tetragonal YMnAsO (space group P4/nmm, #129) by r²SCAN+rVV10 -> lattice mismatch strain with Fe(001) for the best simple match that retains symmetry 2.4 %
MnSbO (space group P4/nmm) by r²SCAN+rVV10 -> lattice mismatch strain with Fe(001) for the best simple match that retains symmetry 1.8 %